With one-shot HSE06 on r2SCAN+rVV10 orbitals and geometries, we obtain for a free-standing (110) film of 6 cation layers cut from tetragonal (P42/nmc) HfO2 (indexed on a 3.6 × 3.6 × 5.2 Å cell, with 1 HF taken up on each face per 26 Å² cell) (remark: not checked against measurements; it may have no barrier to the lower form; the bare film was held to its symmetry; sensitive to the arrangement of H; only metastable) an IP − IP_bare (each from the bulk valence band edge and averaged over both faces) of -0.11 eV.
With one-shot HSE06 on r2SCAN+rVV10 orbitals and geometries, we obtain for a free-standing (110) film of 8 cation layers cut from polar orthorhombic (Pca21) ZrO2 (polar axis c, with 1 × (O replaced by NH) on each face per 37 Å² cell) (remark: not checked against measurements; sensitive to the arrangement of H) an IP − IP_bare (each from the bulk valence band edge and averaged over both faces) of -0.08 eV.
Calculations on an unsupported (010) nanosheet comprising 6 cationic layers of m-Hf$_{0.5}$Zr$_{0.5}$O$_2$ (P21/c) (alternating Hf and Zr planes, 3 H$_2$O adsorbed per 27 Å² cell on each surface) with one-shot HSE06 on r2SCAN+rVV10 orbitals and geometries (remark: not checked against measurements; some molecules are loosely bound and turn easily; sensitive to the arrangement of H) yield an IP − IP_bare (each from the bulk valence band edge and averaged over both faces) of -2.41 eV.